Computed values

Task: estimate the SCAN result for AlGa2PAs2 in No. 156 (+1.5% biaxial strain in the (11-20) plane, other dimensions held).
Answer: harmonic mean of the directional hole effective masses 0.153 m_e, strain energy per atom 6.001 meV per atom and mean in-plane stress σ_∥ (positive = tensile) 2.706 GPa

Q: What does GGA-PBE give for PbHgSe2 in No. 156 (remark: doubtful)?
A: The harmonic mean of the directional hole effective masses is 0.591 m_e.

Q: What does WC give for calcium titanate in No. 221 (on the lattice of CaSnO3) (remark: doubtful)?
A: The harmonic mean of the directional hole effective masses is 1.276 m_e.

Q: What does GGA-PBEsol give for Al2InN3 in No. 36 (remark: doubtful)?
A: The harmonic mean of the directional hole effective masses is 0.682 m_e.

Task: estimate the GGA-PBEsol result for a 2D form of Zr2Hf3S10 (+0.5% uniaxial strain along a shortest lattice vector).
Answer: harmonic mean of the directional hole effective masses 0.243 m_e, strain energy per atom 0.198 meV per atom and uniaxial stress (tension positive) 0.391 N/m

Q: What does r²SCAN+D4 give for CuGaSiO4 in Cc (-0.5% biaxial strain in the (001) plane) (remark: doubtful)?
A: The harmonic mean of the directional hole effective masses is 7.039 m_e.

Task: estimate the LAK result for Ti2HfBa3O9 in No. 25 (-0.8% biaxial strain in the (001) plane) (remark: doubtful).
Answer: harmonic mean of the directional hole effective masses 1.342 m_e

Q: What does revTPSS give for TaSc3O7 in No. 20 (+2% biaxial strain in the (001) plane, other dimensions held)?
A: The harmonic mean of the directional hole effective masses is 1.561 m_e.

Task: estimate the r²SCAN+rVV10 result for Be4CdS3Se2 in No. 160.
Answer: harmonic mean of the directional hole effective masses 0.691 m_e

Task: estimate the GGA-PBE result for BiZrBaNaO6 in No. 216 (-1.2% biaxial strain in the (001) plane) (remark: doubtful).
Answer: harmonic mean of the directional hole effective masses 1.464 m_e

Q: What does mBJ give for GeWO5 in No. 6 (remark: doubtful)?
A: The harmonic mean of the directional hole effective masses is 4.118 m_e.

Task: estimate the LDA result for CsNaMgSe2 in P-4m2.
Answer: harmonic mean of the directional hole effective masses 1.152 m_e

Q: What does optB88-vdW give for MoWSe4 in No. 12 (-4.5% uniaxial strain along [010], other dimensions held)?
A: The harmonic mean of the directional hole effective masses is 0.976 m_e.

Task: estimate the LAK result for trigonal Cr2NaK3O8 (remark: doubtful).
Answer: harmonic mean of the directional hole effective masses 3.339 m_e

Q: What does RPBE give for MnMgF4 in No. 65 (remark: doubtful)?
A: The harmonic mean of the directional hole effective masses is 5.411 m_e.

Q: What does r²SCAN give for SnMgSeTe in P3m1 (on the lattice of PbMgSeTe)?
A: The harmonic mean of the directional hole effective masses is 0.449 m_e.

Q: What does LDA give for MnTiSr2O6 in No. 225 (+2.4% biaxial strain in the (001) plane) (remark: doubtful)?
A: The harmonic mean of the directional hole effective masses is 2.469 m_e.

Q: What does PBE+D3 give for Ga2InAlS6 in No. 146?
A: The harmonic mean of the directional hole effective masses is 0.651 m_e.

Task: estimate the LDA result for sodium oxide in No. 62 (+2% uniaxial strain along [100]) (remark: doubtful).
Answer: harmonic mean of the directional hole effective masses 0.995 m_e

Q: What does PW91 give for AlGaN2 in No. 31 (+3% biaxial strain in the (100) plane)?
A: The harmonic mean of the directional hole effective masses is 0.553 m_e.

Task: estimate the GGA-PBEsol result for carbon in No. 227 (at 6 GPa).
Answer: harmonic mean of the directional hole effective masses 0.339 m_e
As measured, C (diamond, Fd-3m) has a hole mass of 1.1 m_e (single crystal, 1e+16 carriers per cm³, 300 K, type IIb, p-type, optical).

Task: estimate the LDA result for silver phosphate in No. 15 (-2% biaxial strain in the (010) plane).
Answer: harmonic mean of the directional hole effective masses 1.559 m_e

Q: What does LDA give for Bi4Pb7Se13 in No. 12 (-1% uniaxial strain along [100])?
A: The harmonic mean of the directional hole effective masses is 0.788 m_e, the strain energy per atom is 0.396 meV per atom and the axial stress under uniaxial loading (tensile positive) is -0.456 GPa.

Q: What does vdW-DF give for Sn4ZrS10 in No. 164?
A: The harmonic mean of the directional hole effective masses is 1.656 m_e.

Q: What does AM05 give for CdYRbN2 in No. 115 (remark: doubtful: the gap is so narrow that the bands may be inverted)?
A: The harmonic mean of the directional hole effective masses is 1.753 m_e.

Q: What does r²SCAN give for Ga4InAlP4As2 in No. 8 (+2% biaxial strain in the (100) plane, other dimensions held)?
A: The harmonic mean of the directional hole effective masses is 0.213 m_e.

Task: estimate the GLLB-SC result for a 2D form of germanium monosulfide.
Answer: harmonic mean of the directional hole effective masses 0.217 m_e

Task: estimate the LDA result for Zr2CaSrO6 in No. 123 (remark: doubtful).
Answer: harmonic mean of the directional hole effective masses 1.202 m_e

Task: estimate the SCAN result for α-boron suboxide (-3% uniaxial strain along [0001]).
Answer: harmonic mean of the directional hole effective masses 0.486 m_e, strain energy per atom 10.58 meV per atom and axial stress under uniaxial loading (tensile positive) -15.30 GPa

Q: What does GGA-PBEsol give for Mg3F2Br4 in I4/mmm (+2.4% biaxial strain in the (001) plane)?
A: The harmonic mean of the directional hole effective masses is 1.373 m_e, the strain energy per atom is 4.983 meV per atom and the mean in-plane stress σ_∥ (positive = tensile) is 1.318 GPa.

Task: estimate the GGA-PBEsol result for Al3YIn2N6 in No. 8 (+1% biaxial strain in the (001) plane, other dimensions held).
Answer: harmonic mean of the directional hole effective masses 1.387 m_e, strain energy per atom 2.718 meV per atom and mean in-plane stress σ_∥ (positive = tensile) 3.451 GPa

Task: estimate the r²SCAN+rVV10 result for Ba3SrTa2O9 in P-3m1 (+2% biaxial strain in the (11-20) plane).
Answer: harmonic mean of the directional hole effective masses 1.721 m_e